trigonal Br6 Hf1 In1 Tl1 in P-31c, No. 163 / r2SCAN+rVV10 / electrons per atom (filled shells, Hf 5d) 2.5 / electrons per atom (filled shells, Br 4p) 5.3 / band centre from the valence band top (filled shells, Br 4p) -2.42 eV
monoclinic ordered ScHf0.5Ti0.5As2 in P2/m, No. 10 / r²SCAN / mean Bader charge (Sc) 1.64 e / mean Bader charge (Hf) 1.81 e / mean Bader charge (Ti) 1.48 e / mean Bader charge (As) -1.64 e